* hydroxylated α-cristobalite SiO2(101) (single silanols, 4.9 OH/nm²), reaction B-O-H* + ZnEt2 → B-O-ZnEt* + C2H6 (next cycle's ligand exchange; following O-H* + BCl3 → O-BCl2* + HCl and then O-BCl2* + H2O → O-BCl(OH)* + HCl and then O-BCl(OH)* + H2O → O-B(OH)2* + HCl; the grafted B is bonded to one O of the surface), cell area 1.63 nm²: transition-state theory on r2SCAN+rVV10 (remark: this method missed its lab check on barriers) common logarithm of the rate coefficient in s⁻¹ for reaction from the adsorbed state at T = 300 °C 8.2, common logarithm of the rate coefficient in s⁻¹ for reaction from the adsorbed state at T = 400 °C 8.8